First-principles data

formula & system & method & remark & encounter complex energy relative to the infinitely separated molecule and glass [eV] \\
\hline
vitreous GeSe & reaction Ge-Se + HCl → Ge-Cl + H-Se of one molecule with one Ge-Se bond, at one Ge–Se bond taken as typical, 2.43 Å long and at 104° to the leaving atom's other bond, attacked Ge coordinated to 2 Se and 1 Ge, leaving Se to 2 Ge & r²SCAN+rVV10 & not checked against measurements; a learned potential made the glass & 0.28 \\
vitreous WO$_3$ & reaction W-O + H2O → W-OH + H-O of one molecule with one W-O bond, at a typical W–O–W linkage of 112°, breaking bond 1.83 Å, target W bonded to 6 O, leaving O to 2 W & r²SCAN+rVV10 & not checked against measurements; a learned potential made the glass; other bonds change too; its cells are open ones, with large voids; the search is unsure in glasses with a metal & -1.28 \\
vitreous HfSiO$_4$ & reaction Si-O + CH3OH → Si-OCH3 + H-O of one molecule with one Si-O bond, at one 1.59 Å bond selected for low product energy, attacked Si coordinated by 4 O, leaving O by 1 Si and 1 Hf, Si–O–Hf angle 103° & r²SCAN on r²SCAN+rVV10 geometries & not checked against measurements; a learned potential made the glass; other bonds change too; the search is unsure in glasses with a metal & 0.60 \\
borophosphosilicate glass with three B and two P to 14 Si (modelled as Si28B6P4O75) & reaction P-O + HCl → P-Cl + H-O of one molecule with one P-O bond, at one 1.56 Å bond picked as typical, with the attacked P bonded to 4 O, and the leaving O to 1 P and 1 Si at an angle of 138° to the bond & r²SCAN on r²SCAN+rVV10 geometries & not checked against measurements; the glass is a bond-switching model & -0.18 \\
amorphous Si2N2O & reaction Si-N + HCl → Si-Cl + H-N of one molecule with one Si-N bond, at one 1.72 Å bond picked for a low transition state, with the attacked Si bonded to 1 O and 3 N, and the leaving N to 3 Si at angles of 87° and 122° to the bond & r²SCAN+rVV10 & not checked against measurements; a learned potential made the glass & 0.26 \\
vitreous GeS$_2$ & reaction S-S + H2O → S-OH + H-S of one molecule with one S-S bond, typical homopolar bond of 2.05 Å, target S with 1 S and 1 Ge neighbours, departing S with 1 S and 1 Ge neighbours, making 101° with the bond & r²SCAN on r²SCAN+rVV10 geometries & not checked against measurements; a learned potential made the glass & -0.19 \\
organosilicate glass (SiCOH) in porous form (methyl:Si = 2:3, cell formula Si$_{27}$C$_{18}$O$_{45}$H$_{54}$) & reaction Si-O + H2S → Si-SH + H-O of one molecule with one Si-O bond, at a typical Si–O–Si linkage of 141°, breaking bond 1.62 Å, target Si bonded to 3 O and 1 C, leaving O to 2 Si & r²SCAN on r²SCAN+rVV10 geometries & not checked against measurements; the glass is a bond-switching model & -0.15 \\
amorphous ZrSiO4 & reaction Si-O + NH3 → Si-NH2 + H-O of one molecule with one Si-O bond, at one 1.64 Å bond picked as typical, with the attacked Si bonded to 4 O, and the leaving O to 2 Si at an angle of 120° to the bond & rev-vdW-DF2 on r²SCAN+rVV10 geometries & not checked against measurements; a learned potential made the glass; other bonds change too; the search is unsure in glasses with a metal & -0.42 \\
amorphous hydrogenated silicon carbonitride (a-SiCN:H) containing 21 at.% hydrogen (Si$_{46}$N$_{32}$C$_{26}$H$_{28}$ model) & reaction Si-H + H2 → Si-H + H2 of one molecule with one Si-H bond, attack at Si with 1 H, 2 N and 1 C nearest neighbors, breaking a typical 1.49 Å bond to H, itself attached to 1 Si & rev-vdW-DF2 on r²SCAN+rVV10 geometries & not checked against measurements; the glass is a bond-switching model; this glass's gap and easiest reactions may be those of defects & -0.18 \\
amorphous La2Hf2O7 & reaction Hf-O + NH3 → Hf-NH2 + H-O of one molecule with one Hf-O bond, at one 2.02 Å bond picked as typical, with the attacked Hf bonded to 6 O, and the leaving O to 2 Hf and 1 La at angles of 104° and 138° to the bond & r²SCAN on r²SCAN+rVV10 geometries & not checked against measurements; a learned potential made the glass; other bonds change too; the search is unsure in glasses with a metal & 1.40 \\
BSG dielectric containing four boron atoms per 15 silicon atoms (represented by Si$_{30}$B$_8$O$_{72}$) & reaction Si-O + HCl → Si-Cl + H-O of one molecule with one Si-O bond, single 1.62 Å bond picked for low TS energy, attacked Si 4-fold coordinated by O, leaving O 2-fold coordinated by Si, bond angle at that O 127° & r²SCAN on r²SCAN+rVV10 geometries & not checked against measurements; the glass is a bond-switching model & -0.22 \\
amorphous SiC:H with a hydrogen content of 42 at.% (simulation cell Si$_{40}$C$_{44}$H$_{60}$) & reaction Si-Si + H2S → Si-SH + H-Si of one molecule with one Si-Si bond, one representative reaction site, Si(a)–Si(b) = 2.31 Å, attacked Si(a) bonded to 1 H, 2 C, 1 Si, leaving Si(b) bonded to 2 C, 2 Si, ∠Si(a)–Si(b)–X = 103°, 113°, 114° & PBE0-D3(BJ) on r²SCAN+rVV10 geometries & not checked against measurements; the glass is a bond-switching model & 0.11 \\